Relaxed structures from a DFT study of these cases:
- a layer of atomic N on the Ru(10-11) surface; 4.5 N atoms/nm²
- subsurface interstitial N under the Ru(10-11) surface
- inward diffusion of N at the Ru(10-11) surface
- outward diffusion of N at the Ru(10-11) surface
- the transition state for diffusion of N into the Ru(10-11) surface

They can include metastable forms, forms that only their symmetry keeps from distorting, and reference structures, such as a clean host or a free molecule. Many lattices were held, and may come from another functional. Learned potentials proposed many of the starting structures, and made any amorphous part.

A slab (3 N and 60 Ru atoms), relaxed in rev-vdW-DF2 with the first 20 atoms held:
63
Lattice="8.3445 0 0 -2.6488 7.9129 0 0 0 24.1" pbc="T T F"
Ru 7.756 1.501 5.5
Ru 5.557 3.083 5.5
Ru 3.358 4.666 5.5
Ru 1.16 6.248 5.5
Ru -1.039 7.831 5.5
Ru 4.023 0.952 5.843
Ru 1.825 2.535 5.843
Ru -0.374 4.117 5.843
Ru 5.772 5.7 5.843
Ru 3.573 7.283 5.843
Ru 5.997 1.376 7.556
Ru 3.798 2.958 7.556
Ru 1.6 4.541 7.556
Ru -0.599 6.123 7.556
Ru 5.547 7.706 7.556
Ru 2.264 0.827 7.899
Ru 0.066 2.41 7.899
Ru 6.212 3.992 7.899
Ru 4.013 5.575 7.899
Ru 1.814 7.158 7.899
Ru 4.239 1.249 9.621
Ru 2.038 2.837 9.623
Ru -0.156 4.416 9.624
Ru 5.985 5.999 9.621
Ru 3.789 7.582 9.618
Ru 0.506 0.706 9.962
Ru 6.654 2.287 9.962
Ru 4.452 3.866 9.954
Ru 2.255 5.452 9.954
Ru 0.053 7.031 9.954
Ru 2.475 1.117 11.661
Ru 0.277 2.704 11.674
Ru 6.418 4.284 11.662
Ru 4.224 5.871 11.667
Ru 2.027 7.453 11.667
Ru 7.095 0.583 12.017
Ru 4.899 2.162 12.02
Ru 2.69 3.743 12.028
Ru 0.496 5.324 12.028
Ru -1.704 6.915 12.02
Ru 4.657 4.16 13.747
Ru 0.267 7.321 13.748
Ru 0.71 0.997 13.76
Ru 6.864 2.573 13.76
Ru 2.46 5.738 13.75
Ru 3.129 2.019 14.022
Ru -1.278 5.191 14.023
Ru 5.329 0.44 14.08
Ru 0.924 3.605 14.077
Ru 4.87 6.775 14.08
Ru 7.303 0.872 15.784
Ru 5.056 2.482 15.778
Ru 2.924 4.06 15.792
Ru 0.722 5.645 15.793
Ru -1.452 7.166 15.777
Ru 3.114 6.647 16.017
Ru 3.606 0.354 16.056
Ru 5.335 5.115 16.056
Ru 1.407 1.933 16.201
Ru -0.814 3.532 16.202
N 3.304 2.227 16.785
N -1.137 5.424 16.786
N -0.258 1.961 17.179

A slab (3 N and 60 Ru atoms), relaxed in rev-vdW-DF2 with the first 20 atoms held:
63
Lattice="8.3445 0 0 -2.6488 7.9129 0 0 0 24.1" pbc="T T F"
Ru 7.756 1.501 5.5
Ru 5.557 3.083 5.5
Ru 3.358 4.666 5.5
Ru 1.16 6.248 5.5
Ru -1.039 7.831 5.5
Ru 4.023 0.952 5.843
Ru 1.825 2.535 5.843
Ru -0.374 4.117 5.843
Ru 5.772 5.7 5.843
Ru 3.573 7.283 5.843
Ru 5.997 1.376 7.556
Ru 3.798 2.958 7.556
Ru 1.6 4.541 7.556
Ru -0.599 6.123 7.556
Ru 5.547 7.706 7.556
Ru 2.264 0.827 7.899
Ru 0.066 2.41 7.899
Ru 6.212 3.992 7.899
Ru 4.013 5.575 7.899
Ru 1.814 7.158 7.899
Ru 4.237 1.251 9.622
Ru 2.041 2.834 9.62
Ru -0.16 4.415 9.626
Ru 5.987 6 9.62
Ru 3.789 7.58 9.622
Ru 0.508 0.705 9.956
Ru 6.651 2.284 9.96
Ru 4.454 3.87 9.956
Ru 2.252 5.449 9.958
Ru 0.055 7.03 9.958
Ru 2.48 1.122 11.666
Ru 0.272 2.7 11.667
Ru 6.421 4.28 11.667
Ru 4.224 5.872 11.666
Ru 2.026 7.451 11.669
Ru 7.087 0.583 12.021
Ru 4.9 2.158 12.02
Ru 2.694 3.747 12.018
Ru 0.498 5.33 12.031
Ru -1.699 6.91 12.017
Ru 0.714 0.981 13.736
Ru 4.651 4.153 13.737
Ru 6.864 2.58 13.776
Ru 2.474 5.73 13.762
Ru 0.251 7.331 13.761
Ru 5.32 0.435 14.043
Ru 0.918 3.591 14.047
Ru -1.284 5.176 14.048
Ru 3.116 2.021 14.08
Ru 4.874 6.761 14.081
Ru 7.302 0.886 15.787
Ru 5.118 2.459 15.787
Ru 2.878 4.058 15.814
Ru 0.746 5.675 15.785
Ru -1.463 7.184 15.813
Ru 3.59 0.364 16.066
Ru 1.39 1.879 16.06
Ru -0.734 3.615 16.146
Ru 5.29 5.078 16.061
Ru 3.153 6.683 16.066
N 5.504 0.69 16.752
N 1.182 3.67 16.831
N -1.289 5.452 16.83

A slab (3 N and 60 Ru atoms), relaxed in rev-vdW-DF2 with the first 20 atoms held:
63
Lattice="8.3445 0 0 -2.6488 7.9129 0 0 0 24.1" pbc="T T F"
Ru 7.756 1.501 5.5
Ru 5.557 3.083 5.5
Ru 3.358 4.666 5.5
Ru 1.16 6.248 5.5
Ru -1.039 7.831 5.5
Ru 4.023 0.952 5.843
Ru 1.825 2.535 5.843
Ru -0.374 4.117 5.843
Ru 5.772 5.7 5.843
Ru 3.573 7.283 5.843
Ru 5.997 1.376 7.556
Ru 3.798 2.958 7.556
Ru 1.6 4.541 7.556
Ru -0.599 6.123 7.556
Ru 5.547 7.706 7.556
Ru 2.264 0.827 7.899
Ru 0.066 2.41 7.899
Ru 6.212 3.992 7.899
Ru 4.013 5.575 7.899
Ru 1.814 7.158 7.899
Ru 4.24 1.25 9.622
Ru 2.039 2.836 9.623
Ru -0.156 4.416 9.621
Ru 5.985 5.999 9.623
Ru 3.789 7.582 9.618
Ru 0.508 0.704 9.956
Ru 6.654 2.288 9.956
Ru 4.451 3.867 9.961
Ru 2.257 5.45 9.961
Ru 0.053 7.029 9.955
Ru 2.478 1.12 11.664
Ru 0.281 2.704 11.664
Ru 6.417 4.288 11.665
Ru 4.224 5.867 11.676
Ru 2.024 7.446 11.663
Ru 7.093 0.572 12.016
Ru 4.895 2.17 12.021
Ru 2.703 3.748 12.03
Ru 0.498 5.326 12.018
Ru -1.706 6.911 12.026
Ru 6.855 2.559 13.747
Ru 0.275 7.319 13.743
Ru 0.707 0.994 13.756
Ru 4.665 4.174 13.773
Ru 2.462 5.746 13.763
Ru 5.324 0.454 14.045
Ru 3.122 2.028 14.039
Ru -1.258 5.172 14.02
Ru 0.925 3.599 14.088
Ru 4.87 6.782 14.068
Ru 7.316 0.891 15.737
Ru 5.11 2.423 15.79
Ru 0.673 5.64 15.796
Ru -1.48 7.208 15.774
Ru 2.911 4.046 15.868
Ru 3.627 0.328 16.048
Ru 1.381 1.933 16.048
Ru -0.829 3.488 16.051
Ru 3.069 6.667 16.112
Ru 5.373 5.148 16.223
N 3.29 2.156 16.758
N -1.086 5.4 16.787
N 3.746 5.246 17.208

A slab (3 N and 60 Ru atoms), relaxed in rev-vdW-DF2 with the first 20 atoms held:
63
Lattice="8.3445 0 0 -2.6488 7.9129 0 0 0 24.1" pbc="T T F"
Ru 7.756 1.501 5.5
Ru 5.557 3.083 5.5
Ru 3.358 4.666 5.5
Ru 1.16 6.248 5.5
Ru -1.039 7.831 5.5
Ru 4.023 0.952 5.843
Ru 1.825 2.535 5.843
Ru -0.374 4.117 5.843
Ru 5.772 5.7 5.843
Ru 3.573 7.283 5.843
Ru 5.997 1.376 7.556
Ru 3.798 2.958 7.556
Ru 1.6 4.541 7.556
Ru -0.599 6.123 7.556
Ru 5.547 7.706 7.556
Ru 2.264 0.827 7.899
Ru 0.066 2.41 7.899
Ru 6.212 3.992 7.899
Ru 4.013 5.575 7.899
Ru 1.814 7.158 7.899
Ru 4.236 1.247 9.62
Ru 2.042 2.834 9.619
Ru -0.16 4.419 9.619
Ru 5.984 5.995 9.62
Ru 3.789 7.582 9.614
Ru 0.512 0.696 9.957
Ru 6.643 2.288 9.957
Ru 4.451 3.867 9.962
Ru 2.254 5.451 9.96
Ru 0.055 7.031 9.963
Ru 0.277 2.704 11.605
Ru 2.483 1.115 11.684
Ru 6.415 4.29 11.684
Ru 4.226 5.866 11.682
Ru 2.022 7.453 11.683
Ru 7.098 0.587 12.012
Ru 4.885 2.166 12.023
Ru 2.702 3.731 12.015
Ru 0.482 5.33 12.014
Ru -1.695 6.902 12.023
Ru 0.709 0.951 13.745
Ru 6.823 2.556 13.747
Ru 2.519 5.818 13.736
Ru 4.675 4.186 13.78
Ru 0.287 7.345 13.781
Ru 0.829 3.469 13.984
Ru 5.333 0.447 14.099
Ru 3.13 2.056 14.082
Ru -1.243 5.203 14.081
Ru 4.877 6.78 14.098
N 1.721 4.704 15.12
Ru 7.311 0.882 15.759
Ru 5.202 2.489 15.77
Ru -1.49 7.303 15.771
Ru 3.635 0.449 16.121
Ru 1.35 1.923 16.075
Ru -0.802 3.475 16.076
Ru 3.148 3.987 16.138
Ru 5.417 5.17 16.12
Ru 0.587 5.833 16.132
Ru 3.181 6.737 16.114
N 3.185 2.194 16.919
N -1.127 5.308 16.914

A slab (3 N and 60 Ru atoms), relaxed in rev-vdW-DF2 with the first 20 atoms held:
63
Lattice="8.3445 0 0 -2.6488 7.9129 0 0 0 24.1" pbc="T T F"
Ru 7.756 1.501 5.5
Ru 5.557 3.083 5.5
Ru 3.358 4.666 5.5
Ru 1.16 6.248 5.5
Ru -1.039 7.831 5.5
Ru 4.023 0.952 5.843
Ru 1.825 2.535 5.843
Ru -0.374 4.117 5.843
Ru 5.772 5.7 5.843
Ru 3.573 7.283 5.843
Ru 5.997 1.376 7.556
Ru 3.798 2.958 7.556
Ru 1.6 4.541 7.556
Ru -0.599 6.123 7.556
Ru 5.547 7.706 7.556
Ru 2.264 0.827 7.899
Ru 0.066 2.41 7.899
Ru 6.212 3.992 7.899
Ru 4.013 5.575 7.899
Ru 1.814 7.158 7.899
Ru 4.24 1.25 9.623
Ru 2.038 2.833 9.619
Ru -0.16 4.409 9.615
Ru 5.982 5.997 9.616
Ru 3.791 7.583 9.621
Ru 0.506 0.703 9.958
Ru 6.655 2.287 9.965
Ru 4.45 3.864 9.96
Ru 2.257 5.456 9.959
Ru 0.055 7.031 9.963
Ru 2.478 1.117 11.67
Ru 0.282 2.7 11.676
Ru 6.414 4.281 11.669
Ru 4.219 5.866 11.68
Ru 2.036 7.463 11.668
Ru 7.095 0.582 12.024
Ru 4.894 2.162 12.033
Ru 2.701 3.728 12.009
Ru 0.488 5.32 11.973
Ru -1.716 6.911 12
Ru 2.504 5.719 13.743
Ru 0.245 7.349 13.733
Ru 0.707 0.964 13.764
Ru 6.861 2.55 13.771
Ru 4.641 4.165 13.767
Ru 3.101 2.029 14.049
Ru -1.276 5.184 14.036
Ru 5.339 0.432 14.104
Ru 0.92 3.613 14.124
Ru 4.874 6.765 14.096
N 0.68 5.587 14.665
Ru 7.331 0.875 15.76
Ru 5.101 2.457 15.786
Ru 2.967 4.034 15.89
Ru -1.476 7.192 15.864
Ru 3.617 0.331 16.111
Ru 1.365 1.92 16.074
Ru -0.836 3.501 16.091
Ru 5.331 5.128 16.084
Ru 3.131 6.649 16.084
Ru 0.795 5.641 16.528
N 3.268 2.166 16.784
N -1.225 5.352 16.902

A slab (3 N and 60 Ru atoms), relaxed in rev-vdW-DF2 with the first 20 atoms held:
63
Lattice="8.3445 0 0 -2.6488 7.9129 0 0 0 24.1" pbc="T T F"
Ru 7.756 1.501 5.5
Ru 5.557 3.083 5.5
Ru 3.358 4.666 5.5
Ru 1.16 6.248 5.5
Ru -1.039 7.831 5.5
Ru 4.023 0.952 5.843
Ru 1.825 2.535 5.843
Ru -0.374 4.117 5.843
Ru 5.772 5.7 5.843
Ru 3.573 7.283 5.843
Ru 5.997 1.376 7.556
Ru 3.798 2.958 7.556
Ru 1.6 4.541 7.556
Ru -0.599 6.123 7.556
Ru 5.547 7.706 7.556
Ru 2.264 0.827 7.899
Ru 0.066 2.41 7.899
Ru 6.212 3.992 7.899
Ru 4.013 5.575 7.899
Ru 1.814 7.158 7.899
Ru 4.236 1.25 9.626
Ru 2.04 2.834 9.62
Ru -0.156 4.415 9.62
Ru 5.987 6.004 9.618
Ru 3.789 7.581 9.613
Ru 0.509 0.707 9.955
Ru 6.65 2.286 9.957
Ru 4.455 3.87 9.958
Ru 2.256 5.447 9.96
Ru 0.05 7.028 9.961
Ru 2.473 1.121 11.682
Ru 0.276 2.699 11.657
Ru 6.414 4.288 11.664
Ru 4.224 5.865 11.668
Ru 2.03 7.46 11.67
Ru 7.096 0.569 12.005
Ru 4.876 2.167 12.032
Ru 2.691 3.739 12.035
Ru 0.491 5.329 12.02
Ru -1.701 6.906 12.017
Ru 6.845 2.577 13.698
Ru 2.467 5.744 13.732
Ru 0.696 1.004 13.769
Ru 4.656 4.171 13.771
Ru 0.274 7.33 13.754
Ru -1.29 5.188 14.016
Ru 5.343 0.441 14.08
Ru 3.151 2.003 14.09
Ru 0.945 3.618 14.071
Ru 4.882 6.774 14.086
N 0.49 2.193 15.523
Ru 7.296 0.894 15.74
Ru 5.092 2.437 15.83
Ru 0.758 5.649 15.781
Ru -1.407 7.233 15.847
Ru 2.929 4.026 15.854
Ru 3.136 6.598 16.016
Ru 3.682 0.231 16.056
Ru -0.868 3.57 16.072
Ru 5.338 5.165 16.065
Ru 1.83 1.738 16.766
N -1.174 5.417 16.771
N 3.542 2.553 17.023

A slab (3 N and 60 Ru atoms), relaxed in rev-vdW-DF2 with the first 20 atoms held:
63
Lattice="8.3445 0 0 -2.6488 7.9129 0 0 0 24.1" pbc="T T F"
Ru 7.756 1.501 5.5
Ru 5.557 3.083 5.5
Ru 3.358 4.666 5.5
Ru 1.16 6.248 5.5
Ru -1.039 7.831 5.5
Ru 4.023 0.952 5.843
Ru 1.825 2.535 5.843
Ru -0.374 4.117 5.843
Ru 5.772 5.7 5.843
Ru 3.573 7.283 5.843
Ru 5.997 1.376 7.556
Ru 3.798 2.958 7.556
Ru 1.6 4.541 7.556
Ru -0.599 6.123 7.556
Ru 5.547 7.706 7.556
Ru 2.264 0.827 7.899
Ru 0.066 2.41 7.899
Ru 6.212 3.992 7.899
Ru 4.013 5.575 7.899
Ru 1.814 7.158 7.899
Ru 4.236 1.244 9.632
Ru 2.035 2.831 9.627
Ru -0.16 4.411 9.627
Ru 5.98 5.994 9.631
Ru 3.811 7.613 9.6
Ru 4.475 3.84 9.945
Ru 2.269 5.47 9.888
Ru 0.021 7.044 9.945
Ru 0.512 0.713 9.975
Ru 6.659 2.294 9.976
Ru 4.351 5.857 11.648
Ru 1.974 7.567 11.647
Ru 2.48 1.103 11.69
Ru 0.266 2.688 11.696
Ru 6.406 4.284 11.689
N 2.4 5.652 11.948
Ru 7.096 0.583 12.042
Ru 4.887 2.184 12.059
Ru 2.739 3.662 12.087
Ru 0.406 5.341 12.087
Ru -1.678 6.91 12.059
Ru 0.697 0.977 13.791
Ru 6.852 2.553 13.789
Ru 4.68 4.148 13.846
Ru 0.251 7.336 13.847
Ru 2.416 5.674 13.958
Ru 5.332 0.425 14.137
Ru 3.103 2.016 14.086
Ru -1.271 5.164 14.085
Ru 4.858 6.773 14.139
Ru 0.885 3.546 14.174
Ru 7.308 0.879 15.795
Ru 5.096 2.459 15.852
Ru 2.919 4.047 15.889
Ru 0.713 5.635 15.889
Ru -1.482 7.194 15.852
Ru 3.627 0.349 16.142
Ru 1.364 1.893 16.119
Ru -0.835 3.478 16.117
Ru 5.326 5.131 16.142
Ru 3.12 6.652 16.117
N 3.292 2.197 16.816
N -1.16 5.399 16.816

A slab (3 N and 60 Ru atoms), relaxed in rev-vdW-DF2 with the first 20 atoms held:
63
Lattice="8.3445 0 0 -2.6488 7.9129 0 0 0 24.1" pbc="T T F"
Ru 7.756 1.501 5.5
Ru 5.557 3.083 5.5
Ru 3.358 4.666 5.5
Ru 1.16 6.248 5.5
Ru -1.039 7.831 5.5
Ru 4.023 0.952 5.843
Ru 1.825 2.535 5.843
Ru -0.374 4.117 5.843
Ru 5.772 5.7 5.843
Ru 3.573 7.283 5.843
Ru 5.997 1.376 7.556
Ru 3.798 2.958 7.556
Ru 1.6 4.541 7.556
Ru -0.599 6.123 7.556
Ru 5.547 7.706 7.556
Ru 2.264 0.827 7.899
Ru 0.066 2.41 7.899
Ru 6.212 3.992 7.899
Ru 4.013 5.575 7.899
Ru 1.814 7.158 7.899
Ru 4.239 1.252 9.639
Ru 2.044 2.832 9.634
Ru -0.155 4.411 9.595
Ru 5.98 5.999 9.598
Ru 3.784 7.586 9.631
Ru 2.254 5.47 9.949
Ru 0.524 0.709 9.951
Ru 6.656 2.289 9.966
Ru 4.454 3.87 9.965
Ru 0.065 7.045 9.962
Ru 2.497 1.146 11.704
Ru 0.29 2.67 11.688
Ru 6.41 4.271 11.67
Ru 4.188 5.871 11.688
Ru 2.039 7.475 11.715
Ru 0.577 5.204 11.914
Ru -1.841 6.946 11.917
Ru 7.085 0.589 12.048
Ru 4.908 2.182 12.062
Ru 2.711 3.744 12.058
N -0.44 6.336 13.016
Ru 0.734 1.04 13.812
Ru 6.914 2.577 13.793
Ru 4.657 4.229 13.79
Ru 2.492 5.786 13.819
Ru 0.465 7.599 14.024
Ru 3.142 2.164 14.101
Ru 0.955 3.636 14.147
Ru 4.897 6.818 14.145
Ru 5.45 0.5 14.155
Ru -1.328 5.103 14.152
Ru 7.37 0.938 15.825
Ru 5.143 2.54 15.837
Ru 2.974 4.113 15.878
Ru 0.797 5.71 15.906
Ru -1.418 7.311 15.896
Ru 1.435 1.988 16.134
Ru -0.762 3.547 16.12
Ru 5.392 5.194 16.129
Ru 3.177 6.694 16.119
Ru 3.736 0.453 16.298
N -1.05 5.493 16.783
N 3.31 2.334 16.877

A slab (3 N and 60 Ru atoms), relaxed in rev-vdW-DF2 with the first 20 atoms held:
63
Lattice="8.3445 0 0 -2.6488 7.9129 0 0 0 24.1" pbc="T T F"
Ru 7.756 1.501 5.5
Ru 5.557 3.083 5.5
Ru 3.358 4.666 5.5
Ru 1.16 6.248 5.5
Ru -1.039 7.831 5.5
Ru 4.023 0.952 5.843
Ru 1.825 2.535 5.843
Ru -0.374 4.117 5.843
Ru 5.772 5.7 5.843
Ru 3.573 7.283 5.843
Ru 5.997 1.376 7.556
Ru 3.798 2.958 7.556
Ru 1.6 4.541 7.556
Ru -0.599 6.123 7.556
Ru 5.547 7.706 7.556
Ru 2.264 0.827 7.899
Ru 0.066 2.41 7.899
Ru 6.212 3.992 7.899
Ru 4.013 5.575 7.899
Ru 1.814 7.158 7.899
Ru 4.227 1.252 9.639
Ru 2.036 2.824 9.617
Ru -0.168 4.41 9.616
Ru 5.991 5.988 9.639
Ru 3.793 7.588 9.632
Ru 0.525 0.65 9.923
Ru 6.595 2.287 9.923
Ru 4.448 3.872 9.962
Ru 2.266 5.468 9.959
Ru 0.061 7.03 9.962
Ru 0.139 2.511 11.543
Ru 2.491 1.121 11.692
Ru 6.418 4.3 11.692
Ru 4.259 5.899 11.685
Ru 2.043 7.493 11.685
Ru 7.071 0.55 12.067
Ru 4.907 2.173 12.067
Ru 2.885 3.795 12.054
Ru 0.483 5.523 12.054
Ru -1.696 6.926 12.066
N 1.058 3.788 12.523
Ru 0.707 1.014 13.808
Ru 6.882 2.576 13.808
Ru 4.708 4.197 13.835
Ru 2.498 5.792 13.845
Ru 0.287 7.38 13.835
Ru 5.341 0.469 14.126
Ru 3.137 2.049 14.109
Ru -1.253 5.208 14.108
Ru 4.894 6.797 14.124
Ru 0.961 3.654 14.398
Ru 7.347 0.934 15.803
Ru -1.443 7.268 15.85
Ru 5.149 2.522 15.851
Ru 2.985 4.092 15.928
Ru 0.733 5.713 15.928
Ru 3.668 0.413 16.149
Ru 5.371 5.194 16.149
Ru 3.141 6.684 16.105
Ru 1.421 1.92 16.171
Ru -0.832 3.541 16.171
N 3.344 2.274 16.849
N -1.107 5.476 16.848

A slab (3 N and 60 Ru atoms), relaxed in rev-vdW-DF2 with the first 20 atoms held:
63
Lattice="8.3445 0 0 -2.6488 7.9129 0 0 0 24.1" pbc="T T F"
Ru 7.756 1.501 5.5
Ru 5.557 3.083 5.5
Ru 3.358 4.666 5.5
Ru 1.16 6.248 5.5
Ru -1.039 7.831 5.5
Ru 4.023 0.952 5.843
Ru 1.825 2.535 5.843
Ru -0.374 4.117 5.843
Ru 5.772 5.7 5.843
Ru 3.573 7.283 5.843
Ru 5.997 1.376 7.556
Ru 3.798 2.958 7.556
Ru 1.6 4.541 7.556
Ru -0.599 6.123 7.556
Ru 5.547 7.706 7.556
Ru 2.264 0.827 7.899
Ru 0.066 2.41 7.899
Ru 6.212 3.992 7.899
Ru 4.013 5.575 7.899
Ru 1.814 7.158 7.899
Ru 4.238 1.249 9.617
Ru 2.038 2.832 9.626
Ru -0.157 4.415 9.62
Ru 5.988 5.999 9.618
Ru 3.787 7.582 9.613
Ru 0.509 0.703 9.96
Ru 6.65 2.286 9.959
Ru 4.45 3.862 9.956
Ru 2.256 5.448 9.955
Ru 0.054 7.031 9.96
Ru 2.48 1.125 11.687
Ru 0.28 2.704 11.676
Ru 6.414 4.279 11.669
Ru 4.223 5.865 11.652
Ru 2.019 7.444 11.67
Ru 7.091 0.575 12.012
Ru 4.89 2.153 12.019
Ru 2.689 3.73 12.023
Ru 0.498 5.317 12.023
Ru -1.702 6.906 12.017
Ru 0.703 0.986 13.732
Ru 6.862 2.579 13.734
Ru 4.708 4.138 13.71
Ru 2.425 5.779 13.704
Ru 0.285 7.315 13.756
Ru -1.24 5.17 14.043
Ru 4.894 6.812 14.047
Ru 5.317 0.474 14.073
Ru 3.094 2.025 14.106
Ru 0.932 3.585 14.149
N 3.588 5 15.198
Ru 7.28 0.881 15.747
Ru -1.491 7.173 15.782
Ru 5.094 2.407 15.861
Ru 0.639 5.627 15.868
Ru 3.596 0.311 16.086
Ru 1.276 1.761 16.057
Ru -0.838 3.454 16.092
Ru 5.392 5.095 16.093
Ru 3.094 6.693 16.072
Ru 2.704 3.793 16.317
N -1.088 5.358 16.828
N 3.405 2.093 16.942

A slab (3 N and 60 Ru atoms), relaxed in rev-vdW-DF2 with the first 20 atoms held:
63
Lattice="8.3445 0 0 -2.6488 7.9129 0 0 0 24.1" pbc="T T F"
Ru 7.756 1.501 5.5
Ru 5.557 3.083 5.5
Ru 3.358 4.666 5.5
Ru 1.16 6.248 5.5
Ru -1.039 7.831 5.5
Ru 4.023 0.952 5.843
Ru 1.825 2.535 5.843
Ru -0.374 4.117 5.843
Ru 5.772 5.7 5.843
Ru 3.573 7.283 5.843
Ru 5.997 1.376 7.556
Ru 3.798 2.958 7.556
Ru 1.6 4.541 7.556
Ru -0.599 6.123 7.556
Ru 5.547 7.706 7.556
Ru 2.264 0.827 7.899
Ru 0.066 2.41 7.899
Ru 6.212 3.992 7.899
Ru 4.013 5.575 7.899
Ru 1.814 7.158 7.899
Ru 4.24 1.249 9.627
Ru 2.038 2.835 9.616
Ru -0.156 4.418 9.619
Ru 5.984 5.999 9.623
Ru 3.788 7.584 9.618
Ru 0.505 0.704 9.956
Ru 6.651 2.286 9.954
Ru 4.45 3.865 9.956
Ru 2.256 5.455 9.955
Ru 0.054 7.031 9.962
Ru 2.478 1.124 11.663
Ru 0.277 2.711 11.665
Ru 6.421 4.286 11.663
Ru 4.216 5.862 11.659
Ru 2.028 7.447 11.682
Ru 7.091 0.577 12.027
Ru 4.899 2.152 12.031
Ru 2.687 3.745 12.018
Ru 0.495 5.331 12.023
Ru -1.711 6.915 12.033
Ru 0.703 1.001 13.748
Ru 6.865 2.582 13.738
Ru 4.677 4.153 13.716
Ru 2.493 5.731 13.785
Ru 0.275 7.318 13.756
Ru 3.106 2.024 14.034
Ru -1.256 5.182 14.036
Ru 5.321 0.45 14.1
Ru 0.915 3.609 14.084
Ru 4.89 6.777 14.052
N 3.57 5.85 15.612
Ru 7.313 0.955 15.772
Ru 5.106 2.445 15.806
Ru 2.906 4 15.79
Ru 0.665 5.668 15.823
Ru -1.488 7.242 15.774
Ru 3.518 0.422 16.077
Ru 1.335 1.926 16.073
Ru -0.821 3.499 16.051
Ru 5.408 5.117 16.091
Ru 3.015 7.309 16.615
N 3.246 2.287 16.783
N -1.094 5.399 16.785

A slab (3 N and 60 Ru atoms), relaxed in rev-vdW-DF2 with the first 20 atoms held:
63
Lattice="8.3445 0 0 -2.6488 7.9129 0 0 0 24.1" pbc="T T F"
Ru 7.756 1.501 5.5
Ru 5.557 3.083 5.5
Ru 3.358 4.666 5.5
Ru 1.16 6.248 5.5
Ru -1.039 7.831 5.5
Ru 4.023 0.952 5.843
Ru 1.825 2.535 5.843
Ru -0.374 4.117 5.843
Ru 5.772 5.7 5.843
Ru 3.573 7.283 5.843
Ru 5.997 1.376 7.556
Ru 3.798 2.958 7.556
Ru 1.6 4.541 7.556
Ru -0.599 6.123 7.556
Ru 5.547 7.706 7.556
Ru 2.264 0.827 7.899
Ru 0.066 2.41 7.899
Ru 6.212 3.992 7.899
Ru 4.013 5.575 7.899
Ru 1.814 7.158 7.899
Ru 4.24 1.249 9.621
Ru 2.039 2.833 9.616
Ru -0.158 4.416 9.619
Ru 5.986 5.997 9.621
Ru 3.788 7.582 9.62
Ru 0.504 0.702 9.954
Ru 6.653 2.284 9.954
Ru 4.449 3.867 9.958
Ru 2.253 5.449 9.956
Ru 0.054 7.028 9.959
Ru 2.475 1.11 11.658
Ru 0.279 2.706 11.661
Ru 6.415 4.285 11.661
Ru 4.221 5.865 11.676
Ru 2.023 7.449 11.683
Ru 7.088 0.577 12.013
Ru 4.897 2.155 12.031
Ru 2.7 3.744 12.023
Ru 0.5 5.333 12.029
Ru -1.715 6.907 12.03
Ru 0.729 1.003 13.715
Ru 6.867 2.586 13.725
Ru 2.469 5.726 13.736
Ru 4.683 4.183 13.756
Ru 0.273 7.342 13.757
Ru 3.136 2.032 14.035
Ru -1.266 5.201 14.049
Ru 5.345 0.441 14.093
Ru 0.912 3.581 14.075
Ru 4.883 6.801 14.081
Ru 7.408 0.996 15.737
N 2.563 5.776 15.724
Ru 5.134 2.479 15.789
Ru 2.976 3.912 15.814
Ru 0.618 5.637 15.826
Ru -1.462 7.22 15.789
Ru 3.615 0.423 16.094
Ru 1.376 1.916 16.068
Ru -0.843 3.516 16.056
Ru 5.368 5.143 16.089
Ru 3.23 7.297 16.548
N -1.176 5.465 16.84
N 3.262 2.192 16.863

A slab (3 N and 60 Ru atoms), relaxed in rev-vdW-DF2 with the first 20 atoms held:
63
Lattice="8.3445 0 0 -2.6488 7.9129 0 0 0 24.1" pbc="T T F"
Ru 7.756 1.501 5.5
Ru 5.557 3.083 5.5
Ru 3.358 4.666 5.5
Ru 1.16 6.248 5.5
Ru -1.039 7.831 5.5
Ru 4.023 0.952 5.843
Ru 1.825 2.535 5.843
Ru -0.374 4.117 5.843
Ru 5.772 5.7 5.843
Ru 3.573 7.283 5.843
Ru 5.997 1.376 7.556
Ru 3.798 2.958 7.556
Ru 1.6 4.541 7.556
Ru -0.599 6.123 7.556
Ru 5.547 7.706 7.556
Ru 2.264 0.827 7.899
Ru 0.066 2.41 7.899
Ru 6.212 3.992 7.899
Ru 4.013 5.575 7.899
Ru 1.814 7.158 7.899
Ru 4.236 1.248 9.587
Ru 2.032 2.825 9.639
Ru -0.156 4.418 9.633
Ru 5.987 6.002 9.633
Ru 3.78 7.574 9.631
Ru 2.259 5.429 9.949
Ru 0.484 0.699 9.952
Ru 6.645 2.292 9.976
Ru 4.456 3.863 9.978
Ru 0.046 7.022 9.961
Ru 2.398 1.168 11.63
Ru 2.094 7.393 11.628
Ru 0.285 2.704 11.683
Ru 6.438 4.31 11.693
Ru 4.218 5.878 11.691
Ru 7.124 0.577 12.026
Ru 4.936 2.228 11.964
Ru 2.684 3.78 12.036
Ru 0.489 5.321 12.049
Ru -1.711 6.902 12.046
N 3.915 0.781 12.927
Ru 0.664 0.983 13.807
Ru 6.869 2.569 13.793
Ru 4.659 4.185 13.799
Ru 2.457 5.694 13.819
Ru 0.228 7.258 13.905
Ru 3.042 2.094 14.145
Ru 0.917 3.579 14.134
Ru -1.286 5.162 14.065
Ru 4.849 6.77 14.135
Ru 5.418 0.379 14.201
Ru 7.325 0.905 15.829
Ru -1.456 7.215 15.848
Ru 5.117 2.491 15.856
Ru 2.931 4.057 15.885
Ru 0.714 5.652 15.868
Ru 1.38 1.928 16.114
Ru -0.817 3.491 16.109
Ru 5.346 5.133 16.116
Ru 3.121 6.635 16.097
Ru 3.641 0.381 16.2
N 3.303 2.241 16.84
N -1.133 5.389 16.816
